According to DFT-LDA, wurtzite Al0.67Sc0.33N carrying Zn on the cation sublattice at 2.08% site occupancy and O on the anion sublattice at 2.08% site occupancy (stress-free, Al31Sc16ZnN47O SQS supercell, one configuration) (remark: the same calculation in r2SCAN+rVV10 missed its lab check) has a basal-plane high-frequency permittivity ε_∞,11, 3 ∥ c of 5.36 and an ε_zz^∞ (z ∥ c) of 5.72.

According to transition-state theory on rev-vdW-DF2//r2SCAN+rVV10, the reaction MoO2Cl2 → MoO2Cl* + Cl* at a full inhibitor layer of butylphosphonic acid (bound by BuPO3H2 + OH* → PC4H10O3* + H2O; 3.3 per nm²), less one molecule per cell, on amorphous HfO2 film surface with an areal OH density of 6.7/nm² (lateral cell area 1.19 nm², under 10 Pa of gas) (remark: not checked against measurements; one patch of a glass that a learned potential made; the product can fall back, so it assumes a further step that takes 1 s; with estimated vibrations) has a log10 of the net rate per site in s⁻¹ at 250 °C, for this reaction in the absence of competing ones of -6.2, a log10 of the net rate per site in s⁻¹ at 400 °C, for this reaction in the absence of competing ones of -7.9 and a log10 of the net rate per site in s⁻¹ at 550 °C, for this reaction in the absence of competing ones of -9.0.

At the GGA-PBEsol level, wurtzite GaN with Zn on 16.7% of the cation sites and Zr on 16.7% of the cation sites ((0001) film at +2% biaxial strain, one quasi-random Ga32Zn8Zr8N48 cell, single domain) (remark: not checked against measurements) shows a stiffness matrix element C11 of 259 GPa, a stiffness matrix element C12 of 112 GPa, a stiffness matrix element C13 of 102 GPa, a stiffness matrix element C33 of 219 GPa and a stiffness matrix element C44 of 77 GPa.

According to transition-state theory on r2SCAN+rVV10, the reaction MoO2Br2 → MoO2Br* + Br* at a full inhibitor layer of (dimethylamino)trimethylsilane (bound by SiMe3(NMe2) → SiC5H14N* + ½ H2; 2.0 per nm²) on bare Mo(110) surface (lateral cell area 1.54 nm², under 10 Pa of gas) (remark: not checked against measurements; other bonds change too; the inhibitors move aside, over an unknown barrier; with estimated vibrations) has an Arrhenius activation energy for reaction from the adsorbed state (400 °C) of 0.64 eV, a log10 of the first-order pre-exponential factor for reaction of the adsorbed species in s⁻¹ at 400 °C of 13.2, a log10[k(400 °C)/s⁻¹] for the adsorbed precursor state reacting of 8.4, a log10 k_r (reverse reaction, k_r in s⁻¹) at 400 °C of 7.4 and a log10 of forward reaction events per site per second at 400 °C, disregarding the reverse reaction of 4.1.

At the r2SCAN + Boltzmann transport with a constant mean free path level, cementite-type Pd3Si (r2SCAN-optimized geometry with lattice parameters c < a < b) (remark: this method missed its lab check; the bands' parts of the mean Hall coefficient nearly cancel, so unequal scattering could change even its sign) shows a weak-field ordinary Hall coefficient at 295 K with the magnetic field along the a axis of 7.93 ×10⁻¹⁰ m³/C, an ordinary Hall effect (OHE) coefficient in a weak b-axis magnetic field at 295 K (negative for electrons) of -11.7 ×10⁻¹⁰ m³/C, a low-field ordinary Hall coefficient R_H at 295 K for B ∥ c of 5.14 ×10⁻¹⁰ m³/C and a direction-averaged ordinary low-field Hall coefficient R_H at 295 K (negative for electrons) of 0.446 ×10⁻¹⁰ m³/C.

At the a collision-limit estimate on ωB97M(2)//PBE0-D3(BJ) level, the gas-phase reaction Cu(nacnac)(NMe3) → Cu(nacnac) + NMe3 (nacnac: N,N'-dimethyl-2,4-pentanediiminato) (remark: not checked against measurements) shows an upper limit of log10 k∞ (k∞ in s⁻¹) at 200 °C of 8.8, an upper limit of log10 k∞ (k∞ in s⁻¹) at 300 °C of 10.5 and an upper limit of log10 k∞ (k∞ in s⁻¹) at 400 °C of 11.7.

According to ωB97M-V//r2SCAN+rVV10, the reaction Hf(C2H5)* + 3 F* → HfF3(C2H5)(g) at the added Hf atom (originally bonded to 6 F) on HfF4(100) with one added HfF4 unit (1.52 nm² slab cell) (remark: not checked against measurements) has an E_des of the etch product of 2.10 eV.

At the GGA-PBEsol level, wurtzite-structure Al0.75Sc0.25N with 6.25% anion-site occupancy by oxygen and 2.08% charge-compensating metal-site vacancies ((0001) film, +1% epitaxial strain, one Al35Sc12N45O3 SQS supercell) (remark: not checked against measurements) shows a stiffened longitudinal acoustic velocity along c of 8.80 km s⁻¹.

According to HSE, the V_C defect in 3C-SiC [No. 216] (lowest formation energy configuration for each q) (remark: not checked against measurements) has a principal value of the isotropic elastic dipole tensor, P, for q = +2 and E_F = E_VBM (positive = expansive) of -0.8 eV.

At the RPBE//rev-vdW-DF2 level, CoI2(a) → CoI(a) + I(a) on CoSi(100)-Co/Si (remark: this method puts whole depositions too far uphill) shows a reaction energy relative to isolated adsorbed species, without coadsorbate interactions of 0.40 eV.

According to transition-state theory on HSE06-D3(BJ)//r2SCAN+rVV10, the etch step (*Ge)(*Si)(*SiCl)SiCl + HCl(g) → (*Si)(*SiCl)SiCl2 + *GeH (HCl breaking the Si-Ge back bond; Ge in place of one of the site's Si neighbours) on Cl/Si(100)-(2×1) with Cl-Si-Si-Cl dimers (A_cell = 1.18 nm²) (remark: r2SCAN+rVV10 missed its lab check on barriers) has a common logarithm of the rate in s⁻¹ per empty site for crossing the barrier from the gas at 1 Torr and 25 °C of -23.3, a common logarithm of the rate in s⁻¹ per empty site for crossing the barrier from the gas at 1 Torr and 250 °C of -12.1, a common logarithm of the rate in s⁻¹ per empty site for crossing the barrier from the gas at 1 Torr and 600 °C of -6.0, a log10 k (k in s⁻¹, reaction from the adsorbed state, 25 °C) of -17.2 and a log10 k (k in s⁻¹, reaction from the adsorbed state, 250 °C) of -5.2.

At the a mean-field microkinetic model on r2SCAN+rVV10//rev-vdW-DF2 (worse than guessing on published processes) level, thermal ALD of TiSi2 on Si-terminated C54-TiSi2(111) from Ti(CH3CH(CH3)O)4, then SiHCl3, then H2 (doses: 10 Pa for 2 s then 100 Pa for 10 s then 100 Pa for 10 s, with 5 s purges) (remark: this model missed its lab check; the model has no sink for the precursor's carbon, so any that stays limits growth; saturation is unsure, as dense layers rebuild the surface; no growth of TiSi2, with solid SiC favoured; that may be false, as this functional puts deposition too far uphill; not yet steady) shows a net growth per cycle (GPC) of Si at 200 °C of 0.026 atoms/nm² and a net growth per cycle (GPC) of Ti at 200 °C of 0.0092 atoms/nm².

At the r²SCAN level, an O atom (bonded to 1 Ga and 2 Zn; 2.95 Å from the defect) at interstitial H (charge +1; as a hydroxyl; nearest metals Zn at 2.3 Å, Ga at 2.4 Å, Ga at 2.8 Å, Zn at 3.0 Å and Zn at 3.1 Å) in amorphous gallium zinc oxide with an atomic Ga:Zn ratio of 1:2 (remark: not checked against measurements; a learned potential made the glass; includes a lasting rearrangement of the glass; without the cell's charged background, about 0.2 eV higher per unit of positive charge; with the core hole its sign may differ) shows an O 1s BE shift (initial state only) vs. mean O BE of the defect-free film of -0.43 eV and an initial-state O 1s core-level shift (CLS) from the same atom's binding energy in the pristine structure of 0.17 eV.

According to HSE06 on r2SCAN+rVV10 geometries, polar orthorhombic (Pca21) ZrO2 with Sc on 3.12% of the cation sites and Nb on 3.12% of the cation sites (stress-free, one quasi-random Zr30ScNbO64 cell, uniform polarization reversal with oxygen crossing the cation planes, through Pbcm) (remark: not checked against measurements) has a ferroelectric switching barrier of 161.6 meV per formula unit.

At the r²SCAN level, the intrinsic stacking fault on (1 1 1) with displacement vector 1/6[1 1 -2] in fcc Ir shows a largest interstitial void radius (void center to nearest nucleus) of 1.93 Å.

According to CCSD(T)//ωB97X-D3(BJ), the gas-phase dissociation 2-C4F6 → CF3CC + CF3 (parent molecule: hexafluoro-2-butyne) (remark: not checked against measurements) has a bond dissociation energy D_0 of 5.34 eV.

According to r2SCAN+rVV10, the etch step (*N)2(*NCl)GaCl → the surface without it + GaCl(g) (GaCl leaving; once the site has reacted with 1 Cl2) on bare GaN(10-10) (0.99 nm² cell) (remark: not checked against measurements; it's only for a move to another site; the product is barely a minimum) has a reaction energy (to the adsorbed products, before desorption) of 3.38 eV.

At the ωB97M-V//r2SCAN+rVV10 level, MgCp2 adsorbed on hydroxylated anatase TiO2(001), with 4.7 terminal OH per nm² (non-dissociative adsorption, θ = 0.78 nm⁻²) (remark: not checked against measurements; partly dissociated, with a bond stretched by over 18%; the real surface's reconstruction is left out) shows an adsorption energy, negative when adsorption is favourable of -0.80 eV.

At the r²SCAN level, Al [No. 225] (tensile axis [100], superimposed isotropic tension held at 2 GPa, remaining stresses relaxed, with the hydrostatically expanded crystal as the stress and strain reference) (remark: past the first instability in r2SCAN) shows a relative change in volume ΔV/V_0 under 35% tensile strain of 24.0 %.

According to ωB97M-V//ωB97X-D3(BJ), the polar dissociation of an isolated GeF2(NH2) molecule to GeF(NH2)⁺ and F⁻ by electron impact (remark: not checked against measurements) has a thermochemical reaction threshold ΔE(0 K) of 9.34 eV.

According to DFT-LDA, Y-substituted polar orthorhombic ZrO2 with Y on 6.25% of cation sites and 1.56% of the O sites vacant to compensate it (stress-free, one Zr30Y2O63 SQS, monodomain, 1 = long axis, 3 = polarization direction with fluorite as the nonpolar reference) (remark: not checked against measurements) has a piezoelectric stress coefficient e33 of -1.63 C/m2, a piezoelectric stress coefficient e31 of -0.71 C/m2, a piezoelectric stress coefficient e32 of -1.62 C/m2, a piezoelectric stress coefficient e15 of -0.08 C/m2 and a piezoelectric stress coefficient e24 of 0.77 C/m2.

At the GGA-PBEsol level, amorphous Mo65C35 (melt-quenched) (remark: some light atoms bonded to each other; a learned potential made the glass) shows a shortest C–C nearest-neighbor distance of 1.44 Å, a C–Mo distance of closest approach of 1.96 Å and a shortest Mo–Mo nearest-neighbor distance of 2.47 Å.

According to LAK on r2SCAN geometries, an O atom (bonded to 2 In and 1 Ga; 3.96 Å from the defect) at an O vacancy holding one H (charge -1; as H on metal; the missing O was bonded to 2 Ga and 1 Zn; nearest metals Ga at 1.9 Å, Zn at 2.1 Å, Ga at 2.7 Å, Ga at 3.1 Å and Zn at 3.4 Å) in amorphous form of InGaZnO4 (remark: such values missed their lab check; a learned potential made the glass; it may ionize in a larger cell; metals trap two of the electrons, and in HSE06 such forms are almost never as stable as charge +1) has a ¹⁷O QCC (C_Q) of 3.69 MHz.

At the ωB97M-V/SMD//B3LYP-D4 level, the first transition state in the aqueous cleavage of the Si-H bond of Si(GeH3)F2-H (a cluster model of SiGe) by water (3 further explicit waters, in pure water, associative path; at this point: Si-O forms and 2 H transfers) shows a Wiberg bond order between the central Si and the leaving H of 0.85, an intrinsic atomic orbital partial charge on the central silicon atom of 1.37 e, a q_IAO(leaving H) of -0.23 e and a Wiberg bond order of the Si–O bond being formed of 0.50.

According to GGA-PBEsol, the Cu_i defect in wurtzite ZnO [No. 186] (in the q = +1 charge state) has a distance between Cu and its nearest O neighbour of 1.80 Å, a Cu–O stretching force constant for the nearest O atom of 16.3 eV/Å², a 2nd shortest Cu-O interatomic distance around Cu of 1.84 Å, a bond-stretching force constant between copper and its 2nd closest oxygen atom of 12.9 eV/Å², a distance between Cu and its nearest Zn neighbour of 2.28 Å and a Cu–Zn stretching force constant for the nearest Zn atom of 7.1 eV/Å².

According to r2SCAN with spin–orbit coupling, FeB-type YPt [No. 62] (r²SCAN geometry, b < c < a setting) has a ballistic conductance per unit area across the (111) plane of 0.412 ×10¹⁵ S/m².

At the r²SCAN level, TlCu2S2 [I4/mmm] (r2SCAN structure) shows a ballistic conductance per unit area across the (001) plane of 0.181 ×10¹⁵ S/m², a ballistic conductance per unit area across the (100) plane of 0.422 ×10¹⁵ S/m², a ballistic conductance per unit area across the (110) plane of 0.407 ×10¹⁵ S/m², a ballistic conductance per unit area across the (101) plane of 0.410 ×10¹⁵ S/m² and a ballistic conductance per unit area across the (111) plane of 0.404 ×10¹⁵ S/m².

At the harmonic transition-state theory on r2SCAN+rVV10//rev-vdW-DF2 level, the reaction Si3H8* → SiH3SiH2SiH2* + H* on Si-terminated tetragonal MoSi2(112) precovered with 12.1 O per nm² (1.24 nm² cell) (remark: the same calculation in rev-vdW-DF2 missed its lab check on clean surfaces' barriers; the surface itself rearranges; the layer has a lower arrangement that the search missed; may include a further rebuilding of the surface; the saddle is mainly another motion than the bond's breaking) shows a log10(k_f/s⁻¹) at 200 °C of 5.2, a log10(k_f/s⁻¹) at 300 °C of 6.4, a log10(k_f/s⁻¹) at 400 °C of 7.2 and a log10 of the site-normalized backward rate constant in s⁻¹ at unit coverages, 300 °C of 3.4.

According to r2SCAN+rVV10, a shorted Mo(110)/t-HfO2(100) (P42/nmc)/Mo(110) capacitor (8 cation planes thick, clamped to the polar phase's lattice, pseudocubic indices, fourfold axis in the plane along the polar phase's long axis, bcc Mo strained to fit the film, abrupt single-domain model, at the wider of its two interfaces) (remark: not checked against measurements; the film reconstructed here) has an areal number density of film O to electrode Mo contacts of 16.6 per nm², a minimum O(film)–Mo(electrode) interatomic distance d_min of 2.11 Å, an average O(film)–Mo(electrode) bond length of 2.18 Å, an areal number density of film Hf to electrode Mo contacts of 29.3 per nm², a minimum Hf(film)–Mo(electrode) interatomic distance d_min of 2.89 Å and an average Hf(film)–Mo(electrode) bond length of 3.35 Å.

According to GGA-PBEsol, aluminum volume diffusion in crystalline fcc copper (remark: the same calculation in r2SCAN missed its lab check) has an Arrhenius activation energy for diffusion, including any point-defect formation term of 1.98 eV.

According to r2SCAN+rVV10, the etch step (*N)2(*NH)SiF + H2O(g) → (*N)2SiF(OH)···*NH2 (H2O adding across the Si-N back bond (to *NH); biaxially strained by -4%) on (0001) surface of β-Si3N4 terminated by NH2 (6.0 nm⁻²) and NH (6.0 nm⁻²) (A_cell = 1.38 nm²) has a Si-O distance at the transition state (a bond that the reaction forms) of 1.91 Å, a N-H distance at the transition state (a bond that the reaction forms) of 1.33 Å, an oxygen–hydrogen separation in the transition state for the bond that breaks of 1.14 Å and a TS imaginary frequency (lower bound) of 948 1/cm.

At the detailed balance with unit sticking on optB88-vdW//rev-vdW-DF2 level, AlF3 on Rh(111) (remark: the same calculation in rev-vdW-DF2 missed its lab check on binding energies) shows a log₁₀ of the desorption rate coefficient in s⁻¹ at 200 °C of 2.6, a log₁₀ of the desorption rate coefficient in s⁻¹ at 300 °C of 4.9 and a log₁₀ of the desorption rate coefficient in s⁻¹ at 400 °C of 6.4.